Computed values

HSE06 (partly with r2SCAN force constants) + T-matrix gives a Pt_Zn center in wurtzite zinc oxide [P6_3mc, #186] (charge state -1, 1 unpaired electron, off-center Pt) (remark: not checked against measurements; the defect's scattering is probably a little low; a charged defect's resonance can depend on the cell's size; leaves out scattering by the defect's spin or reorientation) a lowest-lying phonon scattering resonance frequency, phase-shift derived, sharp or broad of 1.3 THz.

r2SCAN gives an extra Li atom in amorphous HfAl2O5 (charge +1, mean over cells' lowest sites) (remark: this method missed its lab check; a learned potential made the glass) a nearest-neighbor distance of Li of 1.86 Å.

RPBE//rev-vdW-DF2 predicts that Ir(CH3NC(CH3)NCH2)(CO)2 adsorbed on Ir(111) precovered with 6.2 CN per nm² (1.61 nm² surface supercell) (remark: the same calculation in rev-vdW-DF2 missed its lab check on clean surfaces; the layer rearranges into a higher form than its reference, and a lower one may exist; the search may have missed a lower arrangement of the layer) has a formation energy relative to Ir(s), CH4(g), NH3(g), H2O(g) and H2(g) of 9.70 eV.

r2SCAN molecular dynamics predicts that the recoil ejection of CuCl from the surface of Cl/Cu(100) at a coverage of 7.9 atoms/nm² (outward-normal kick to the whole CuCl group incl. shared ligands, 8 Cu-Cu, 1 Cu-Cl and 3 Cl-Cu bonds to the surface, Cu 1.66 Å below the highest atom, 1.01 nm² cell, 0 K, single trajectory at 6.533 eV recoil) has an out-of-plane translational kinetic energy of the CuCl group at time 15.45 fs of 5.79 eV, an out-of-plane translational kinetic energy of the CuCl group at time 31.66 fs of 4.61 eV, an out-of-plane translational kinetic energy of the CuCl group at time 48.14 fs of 4.03 eV, an out-of-plane translational kinetic energy of the CuCl group at time 68.43 fs of 3.61 eV, an out-of-plane translational kinetic energy of the CuCl group at time 85.9 fs of 3.25 eV and an out-of-plane translational kinetic energy of the CuCl group at time 107.22 fs of 2.80 eV.

HSE06 predicts that Lu on Hf's site in monoclinic HfO2 [P21/c] (charge 0, spin 1/2, about C1 symmetry, nucleus: Hf with 7 O at 2.04 to 2.20 Å, 2.11 Å from the atom with the most spin) (remark: a lower, rearranged state exists; the isotropic part lacks core polarization) has a ¹⁷⁷Hf principal hyperfine coupling constant (smallest in magnitude) of -18.5 MHz, a ¹⁷⁷Hf HFC principal value A_ii (second largest in magnitude) of -19.8 MHz and a ¹⁷⁷Hf A-tensor eigenvalue of largest magnitude of -21.5 MHz.

rev-vdW-DF2 gives an ordered monolayer of the phosphonic acid C12H11O3P (R-PO(OH)2 → RPO3H* + H*, R = biphenyl-4-yl, H* on a surface anion) on bare rutile TiO2(110) (3.49 molecules/nm², 2 per cell) (remark: this kind of calculation missed its lab check; sensitive to the slab's thickness; such tilts were far too large; protons moved, so the layer isn't quite the equation's product) an avg. tail tilt vs. surface normal of 38 degrees.

r2SCAN+rVV10 gives a gain peak (mostly the bend of OH bonded to three Al; the highest in wavenumber of 3 such) in the infrared difference spectrum (after less before, reacting groups only, field normal to the surface, 20 cm-1 line width) of the step O-H* + HfCl4 → O-HfCl3* + HCl on hydroxylated α-Al2O3(1-102) (4.1 terminal OH/nm², 4.1 bridging OH/nm²) (1.2 nm² supercell) (remark: such values missed their lab check in r2SCAN+rVV10; the product may have lower forms) a harmonic normal-mode frequency of 1235 cm^-1.

DD-r2SCAN gives the Mg_Si–B_Si complex in 4H-silicon carbide (both on k sites of Si, spin moment 2 μB in charge state -1 and 1 μB in charge state -2) (remark: the spin is unsure; such values missed their lab check) a vertical emission energy for radiative electron capture at charge state -1 of 1.90 eV, an optical ionization energy (vertical) for electron detrapping from charge -2 of 2.63 eV, a vertical emission energy for recombination of a valence band hole with the defect in charge state -2 of 0.87 eV and a vertical optical transition energy for hole ionization at q = -1 of 1.60 eV.

r2SCAN predicts that Cu substituting for Ni at the coincidence interface of NiAl(110) with bcc Ta(110) (solute on the most open Ni site, 0.70 nm² per solute atom, 2:3 surface-cell match, 0° rotation, Ta strain 0.1% and 0.1%) (remark: not checked against measurements; an idealized interface, with no sites tried inside the Ta) has a segregation energy from substitutional solution in the NiAl bulk (negative when the solute is bound) of -0.02 eV.

rev-vdW-DF2 gives CH3CH2CH2CH2 on Rh(100) (remark: this method missed its lab check) an E_f (vs. CH4(g), H2(g)) of 1.88 eV.

HSE06 on r2SCAN geometries predicts that a Ga atom (bonded to 5 O; 3.70 Å from the defect) at an O vacancy holding one H (charge -1; as H on metal; the missing O was bonded to 3 Ga and 1 Zn; nearest metals Ga at 1.6 Å, Ga at 1.7 Å, Ga at 2.3 Å, Zn at 2.6 Å and Ga at 3.4 Å) in amorphous Ga-Zn-O with Ga:Zn = 5:1 (remark: such values missed their lab check; a learned potential made the glass; metals trap two of the electrons) has a C_Q (e²qQ/h) of ⁷¹Ga of 21.2 MHz.

r2SCAN on HSE06 geometries predicts that a Ti_La center in hexagonal lanthanum oxide (charge +2, spin 1/2, about Cs symmetry, nucleus: La with 7 O at 2.33 to 2.76 Å, 2.76 Å from the atom with the most spin, mean of 2 alike) (remark: the isotropic part lacks core polarization) has an A_iso(¹³⁹La) of -13.9 MHz and a lanthanum-139 axial hyperfine parameter b (with A∥ = a + 2b) of -1.33 MHz.

HSE06-D3(BJ)//r2SCAN+rVV10 predicts that the etch step (*Ge)(*Si)GeF2 + HF(g) + H2O(g) → (*Ge)GeF3 + *SiH + H2O(g) (HF breaking the Ge-Si back bond, with H2O as the proton's relay; once the site has reacted with 1 HF) on Si0.5Ge0.5(100)(2×1) with two H per dimer (one on each atom) (at the Ge initially bonded to F at 1.75 and 1.77 Å, Si at 2.39 Å and Ge at 2.43 Å, breaking its 2.39 Å bond, 1.22 nm² cell) (remark: r2SCAN+rVV10 missed its lab check on barriers; a lower path may exist; one random arrangement of the alloy) has a barrier height ΔE‡ above the adsorbed pre-reaction complex of 2.09 eV, a transition-state energy relative to the separated reactants of 1.18 eV and an activation energy of the reverse reaction starting from the adsorbed products of 1.47 eV.

PBEsol predicts that the band of the bend of GeH bonded to Ge and two Si (2 modes per cell) at the reacting site before the step CH3* + H* → CH4(g) (at two bonded surface atoms (Ge-CH3 and Ge-H)) on Si(110) covered with hydrogen except at the reacting site (1.3 nm² supercell) has an intensity-weighted harmonic frequency ΣI_iω_i/ΣI_i of 545 cm^-1.

DD-PBE0 on HSE06 geometries gives the V_O–Ti_Hf complex in zircon-type hafnium silicate (charge -1, spin 1/2, about Cs symmetry, nucleus: O with 1 Si at 1.61 Å, 1 Ti at 2.13 Å and 1 Hf at 2.20 Å, 2.13 Å from the atom with the most spin, mean of 2 alike) (remark: the sign means little, as η is near 1) a quadrupolar coupling constant χ of oxygen-17 of 2.99 MHz.

rev-vdW-DF2//r2SCAN+rVV10 predicts that a neutral Al atom on In's site in bare InP(111)A-(2×2) (surface cell area 1.80 nm²) (remark: r2SCAN+rVV10 missed its lab check) has a segregation energy from the fifth atomic layer to the surface layer (negative if favourable) of 0.39 eV and a ΔE_seg from the 5th to the 3rd atomic layer (negative favours segregation) of -0.01 eV.

RPBE//rev-vdW-DF2 gives AlCp adsorbed on Al-terminated NiAl(100) (remark: the same calculation in rev-vdW-DF2 missed its lab check; an adsorbate's ring lies on the surface, and has nearly left its metal) a formation energy (against AlCp(g)) of -1.37 eV and a formation energy relative to Al(s), CH4(g) and H2(g) of 5.85 eV.

LAK on r2SCAN geometries gives an O atom (bonded to 2 In and 1 Ga; 3.15 Å from the defect) at interstitial H (charge -1; as H on metal; nearest metals Zn at 1.7 Å, In at 1.8 Å, In at 2.6 Å, In at 3.3 Å and Ga at 3.7 Å) in In-Ga-Zn oxide (amorphous, 3:2:1 metal atomic ratio) (remark: such values missed their lab check; a learned potential made the glass; usually not the lowest form at this charge) an oxygen-17 quadrupolar coupling C_Q of 5.39 MHz.

r2SCAN on HSE06 geometries predicts that the Si_B–C_N complex in cubic boron nitride (charge +1, spin 1/2, about C3v symmetry, nucleus: C with 3 B at 1.56 to 1.57 Å and 1 Si at 1.74 Å, part of the defect and with the most spin) (remark: probably depends on the cell's size; in a test radical the isotropic part was over 25% off the all-electron value) has an A_iso(¹³C) of 62.2 MHz and a dipolar ¹³C hyperfine coupling constant T (A∥ = a_iso + 2T) of 20.3 MHz.

PBEsol gives the band of the bend of OH bonded to Si (mixed with the Si-O stretch of OH bonded to Si; the higher in wavenumber of 2 such; one mode per cell) at the reacting site after the step O-HfCl3* + HCOOH → O-HfCl2(O2CH)* + HCl (earlier: HfCl4 binds at O-H and loses Cl as HCl) on α-cristobalite SiO2(101) with 4.9 single silanols per nm² (1.6 nm² cell) (remark: not checked against measurements; another conformer than in r2SCAN+rVV10; the product may have lower forms) an integrated IR absorption intensity per cell, polarised along the surface normal of 19 km/mol.

transition-state theory with Eckart tunneling on CCSD(T)//ωB97X-D3(BJ) predicts that the homogeneous gas-phase protolytic reaction between SiH2ClCH3 and H2 producing SiH3Cl and CH4 (remark: the same calculation in ωB97M-V missed its lab check on rates) has a common logarithm of the high-pressure limiting rate coefficient in cm³ molecule⁻¹ s⁻¹ at 100 °C of -52.3, a common logarithm of the high-pressure limiting rate coefficient in cm³ molecule⁻¹ s⁻¹ at 200 °C of -44.0, a common logarithm of the high-pressure limiting rate coefficient in cm³ molecule⁻¹ s⁻¹ at 300 °C of -38.5 and a common logarithm of the high-pressure limiting rate coefficient in cm³ molecule⁻¹ s⁻¹ at 400 °C of -34.6.

PBEsol at r2SCAN's lattice gives the H_i–V_Sc complex in C-type scandium oxide (q = -2, point group C1) a d(H–O) at the defect of 1.003 Å and a H···O distance from the defect H atom to the nearest acceptor it points toward of 1.859 Å.

PBEsol ΔSCF on r2SCAN+rVV10 geometries gives a C atom (in a molecule with no bond to the surface; bonded to 3 H and C; one of 2 alike) of intact adsorbed AlMe2(OiPr) on Ru(0001) surface with a monolayer of hydrogen adsorbed at fcc hollow sites (surface concentration Γ = 0.99 nm⁻²) (remark: not checked against measurements; at best metastable, as a reacted form is lower) a core-level C 1s binding-energy shift (relative to C bonded to 3 H and C in gaseous AlMe2(OiPr), after adding the adsorbate-free surface's work function) of -1.33 eV.

HSE06 predicts that Si on Al's site next to Ti on Al's site in wurtzite AlN [P63mc] (charge -1, spin 3/2, about C1 symmetry, nucleus: N with 4 Al at 1.85 to 1.91 Å, 3.51 Å from the atom with the most spin) has an isotropic part of the nitrogen-14 hyperfine tensor of 15.2 MHz, a nitrogen-14 anisotropic hyperfine parameter (A∥ − a)/2 of 0.91 MHz, a ¹⁴N quadrupole coupling constant e²qQ/h of -0.21 MHz, an asymmetry parameter of the electric-field-gradient (EFG) tensor of 0.09, an integrated spin magnetization in the atom's Voronoi volume of 0.080 electrons and a l = 0 projected spin population in the atom's PAW sphere of 0.015 electrons.